Calculations on Lu4FeMg3 in P4/mmm (keeping the Lu4FeZn3 lattice) with DFT-HSE06 yield a theoretical band gap of 0.00 eV.
With BEEF-vdW, we obtain for In3Se4 in R-3m (P = 1 GPa) a volume of 26.4 Å³ per atom.
Calculations on V11Co in Immm with DFT-r2SCAN yield a volume of 12.9 Å³ per atom.
Calculations on SrCa5Se6 in C2/m with MGGAC yield a theoretical smallest direct gap of 3.649 eV.
With DFT-PBEsol, we obtain for Pt3ZnPbSb in Amm2 a theoretical band gap of 0.00 eV.
Calculations on CaFeOS in Cmc2_1 with WC yield a magnetic moment of 0.00 μB per atom.
With DFT-PBEsol, we obtain for ordered Ba0.5Sr0.5O2 in C2/m a lowest optical phonon at the zone centre (negative if imaginary) of 53.94 cm⁻¹, a mean electronic relative permittivity of 3.610, an onset of strong absorption (10 per μm) of 4.062 eV, a reflectance at 589 nm of 11.45 %, a refractive index at 589 nm of 2.023 and an extinction coefficient at 589 nm of 0.000.
With DFT-r2SCAN, we obtain for VCu3 in P6_3/mmc (remark: not the ground state) a density of 8.095 g/cm³, a mean distance to the nearest neighbour of 2.569 Å, a lattice constant a of 5.216 Å, a lattice constant c of 4.207 Å and a shortest distance from Cu to another atom of 2.558 Å.
Calculations on In2Al2BP5 in Cm ((010) biaxial strain, ε = -2.4%) with PET-MAD-S 1.6 (machine-learned potential) yield a volume of 19.7 Å³ per atom.
With DFT-HSE06, we obtain for ZnMoF6 in R-3 a largest spin moment on one atom of 1.732 μB.
With DFT-r2SCAN, we obtain for CoIn in Pm-3m a bulk modulus of 126 GPa.
With DFT-PBEsol, we obtain for Sc3Ru2Zn4 in C2/m an elastic Debye temperature of 288.1 K.